Calculated properties

crystal  case  functional  remark  common logarithm of the reaction probability per surface collision from the gas phase at 300 °C, layer blocking not included
O2* → 2 O* on Ru(10-15) with 1.2 nm⁻² of preadsorbed 2,3-dimethylbutadiene  1.69 nm² cell, dmbd: 2,3-dimethylbutadiene  harmonic transition-state theory on rev-vdW-DF2  this method missed its lab check on clean surfaces' barriers; any barrier to entering the layer is left out  0.0